First-principles data

amorphous InGaZnO4 (cooled at 270 K/ps), In atom (bonded to 5 O; to 6 O without the defect; 2.50 Å from the defect) at an O vacancy holding one H (charge +1; as H on metal; the missing O was bonded to 2 In and 1 Ga; nearest metals Ga at 1.9 Å, In at 2.1 Å, In at 2.5 Å, Ga at 3.5 Å and In at 3.5 Å) | HSE06 on r²SCAN geometries (remark: such values missed their lab check, which had only other elements; a learned potential made the glass) | quadrupole coupling C_Q of ¹¹⁵In 293 MHz